{"compound": "TiNbRu2", "space_group": "Fm-3m", "method": "PET-OMAD-S (machine-learned potential)", "shear modulus (Hill average) [GPa]": 71.28, "Young's modulus (Hill average) [GPa]": 193.4, "elastic constant C11 [GPa]": 305.7, "elastic constant C12 [GPa]": 184.1, "elastic constant C44 [GPa]": 79.30, "Poisson's ratio (Hill average)": 0.356}
{"compound": "hexagonal Al3NP2", "space_group": "P63mc, #186", "method": "PBEsol", "shear modulus (Hill average) [GPa]": 46.88, "Young's modulus (Hill average) [GPa]": 122.1, "elastic constant C11 [GPa]": 160.0, "elastic constant C12 [GPa]": 70.63, "elastic constant C13 [GPa]": 62.20, "elastic constant C33 [GPa]": 220.4}
{"compound": "triclinic KScTeSe", "space_group": "P1, #1", "method": "PET-OMat-S (machine-learned potential)", "shear modulus (Hill average) [GPa]": 20.49, "Young's modulus (Hill average) [GPa]": 51.01, "highest zone-centre vibration of the computed cell [cm⁻¹]": 248.9, "energy of mixing from KScSe2 and KScTe2 in the R-3m structure [meV/atom]": 14.60, "Poisson's ratio (Hill average)": 0.245, "longitudinal speed of sound in a polycrystal [km/s]": 3.875}
{"compound": "monoclinic Sn5CdS6", "space_group": "C2/m, #12", "method": "PET-OMAD-S (machine-learned potential)", "shear modulus (Hill average) [GPa]": 21.44, "Young's modulus (Hill average) [GPa]": 57.40, "Poisson's ratio (Hill average)": 0.338, "longitudinal speed of sound in a polycrystal [km/s]": 4.032, "transverse speed of sound in a polycrystal [km/s]": 1.992, "elastic Debye temperature [K]": 234.1}